{"compound": "Co5PtCu", "space_group": "I4mm", "system": "+0.75% shear strain between [110] and [001]", "method": "HSE12", "remark": "doubtful: the cells may be in different spin or electronic states, so their differences needn't come from the stated change", "net magnetic moment μ [μ_B/atom]": 1.44}
{"compound": "tetragonal ScCr₂Ge₂", "space_group": "I4/mmm, no. 139", "system": "(001) biaxial strain, ε = -1%", "method": "hybrid DFT (HSE06)", "net magnetic moment μ [μ_B/atom]": 0.00}
{"compound": "hexagonal MnSe", "space_group": "P6₃/mmc, no. 194", "method": "SOGGA", "remark": "not the ground state", "net magnetic moment μ [μ_B/atom]": 1.86}
{"compound": "tetragonal MoTlOF₂", "space_group": "P4/mmm, no. 123", "system": "P4/mmm site ordering", "method": "HSEsol", "net magnetic moment μ [μ_B/atom]": 0.00}